First-principles data

* Q³ α-cristobalite SiO2(101) surface (4.9 SiOH nm⁻²), band of the torsion of OH bonded to B (one mode per cell) at the reacting site before the step B-O-H* + HfCl4 → B-O-HfCl3* + HCl (earlier: BCl3 binds at O-H and loses Cl as HCl, then H2O replaces the grafted group's Cl with OH, releasing HCl (twice)), in-plane cell area of 1.6 nm²: DFT (PBEsol) (remark: not checked against measurements; rough, from few k-points) IR band intensity per simulation cell (sum over both field directions parallel to the surface) 89 km/mol